Within mTASK, ordered Na1.5Li0.5CO3 (No. 187) (remark: doubtful) is found to have a harmonic mean of the directional hole effective masses of 2.183 m₀. Within HSEsol, Se on the Br site in a sheet of ordered ScOCl0.5Br0.5 (1 out of 4) is found to have a computed largest eigenvalue gap in the neighborhood of the Fermi level of 2.267 eV, a computed energy gap between occupied and unoccupied states of 1.387 eV, a cell spin magnetic moment of 1 μB and a largest local magnetic moment (spin contribution) of 0.657 μB. Within BEEF-vdW, the (110) facet of intermetallic Fe6PtPdNi2 (No. 99) (7.5 Å thin film) is found to have a net magnetic moment μ of 1.92 μB/atom. Within BEEF-vdW, the (11-20) facet of intermetallic CoAuIn3 (No. 156) (9.0 Å thin film) is found to have a WF of 4.52 eV. N substituting for C (next to 3 Nb and 1 Si) in ZrNb2Si2C5 (P3m1) (1 in 20) was studied in HISS, where its electronic DOS in a window of about ±0.4 eV centered on the Fermi energy equals 0.219 states/eV per atom. Within MS-B86bl, strontium niobium aluminum oxide (Sr3NbAl2O9) (No. 164) is found to have an electronic DOS in a window of about ±0.4 eV centered on the Fermi energy of 0.340 states/eV per atom. Within HSE06, the (100) surface of Ag8Al (I4/mmm) (12.8 Å film) (remark: doubtful) is found to have an electronic DOS in a window of about ±0.2 eV centered on the Fermi energy of 0.240 states/eV per atom. Within PET-OMat-S (machine-learned potential), Pt on the Pd site (4-fold site) in palladium silicide (Pd2Si) (No. 157) (1 out of 18) is found to have a ΔE_sub of -0.12 eV. Pd on the Ca site in davemaoite (CaSiO3) (No. 221) (1 out of 8) was studied in DD-r2SCANH (remark: doubtful: the cell's symmetry or starting geometry may have kept it from a lower structure), where its computed largest eigenvalue gap in the neighborhood of the Fermi level equals 4.121 eV and its computed energy gap between occupied and unoccupied states equals 2.848 eV. intermetallic TaRuCo (No. 194) was studied in MACE-MPA-0 (machine-learned potential), where its lowest optical phonon frequency at Γ (imaginary shown as negative) equals 86.15 cm⁻¹. Within HSE06, the (101) facet of copper silicide (Cu8Si) (No. 139) (13.1 Å thin film) (remark: doubtful: it includes the strain energy of another functional's geometry) is found to have a specific surface energy of 1.48 J/m². Within r²SCAN, a (10-11) film of LaZn2As2 (about 10 Å thick (on the ordered crystal's own axes), with Mg for the outermost Zn) is found to have a WF of 2.71 eV. Li substituting for Pd in Pd2B (Pnnm) (1 in 16) was studied in r²SCAN, where its lattice parameter a equals 4.671 Å, its lattice parameter b equals 5.174 Å, its unit-cell parameter c equals 3.157 Å, its avg. dopant–NN distance (3 neighbors) equals 2.325 Å and its ΔV_atom/V_atom equals 0.205 %. intermetallic V2Pd5 (No. 15) was studied in r²SCAN, where its net magnetic moment μ equals 0.54 μB/atom. Within TM, Hg substituting for Zn in Zr3Pt2PdZn3 (P31m) (1 in 9) (remark: doubtful: it includes the strain energy of another functional's geometry) is found to have a ΔE_sub of 0.26 eV. Within HSE06, the (100) facet of ordered Sn1.5Ge2.5C (No. 44) (7.7 Å thin film) (remark: doubtful) is found to have a WF of 4.49 eV. Within GAM, Mg2YGa4 (C2/c) is found to have an electronic DOS in a window of about ±0.4 eV centered on the Fermi energy of 0.410 states/eV per atom. Within PBEsol, neutral antisite Cu on the Al sublattice (next to 6 Al, 3 Cu and 3 Ni) in intermetallic NiCuAl3 (No. 156) (supercell of 30 atoms) is found to have an electronic DOS in a window of about ±0.4 eV centered on the Fermi energy of 0.223 states/eV per atom. Within r²SCAN, a neutral Ge vacancy (next to 6 Nb and 3 Pd) in NbPdGe (P-62m) (27-atom cell, from the pure elements) is found to have a formation energy E_f of 2.78 eV. Within r²SCAN, ordered AlAs0.25Sb0.75 (No. 121) is found to have a computed bandgap of 1.40 eV. Within HSE06, a neutral Ge vacancy in GeSiN2O (No. 25) (supercell of 40 atoms) is found to have an average outward breathing displacement of the defect's nearest neighbours of 0.115 Å and a largest displacement magnitude among host-lattice atoms of 0.236 Å. Within DD-RSH-CAM, lithium silver indium chloride (Li2AgInCl6) (No. 146) is found to have a computed largest eigenvalue gap in the neighborhood of the Fermi level of 5.537 eV and a computed energy gap between occupied and unoccupied states of 5.537 eV. Within HSEsol, a neutral C interstitial in Hf5Ti2C7 (P-1) (42-atom cell) is found to have an electronic DOS in a window of about ±0.4 eV centered on the Fermi energy of 0.118 states/eV per atom. Within PBEsol, the (110) facet of niobium molybdenum germanide (NbMoGe4) (No. 12) (9.3 Å thin film) is found to have an electronic DOS in a window of about ±0.2 eV centered on the Fermi energy of 0.590 states/eV per atom.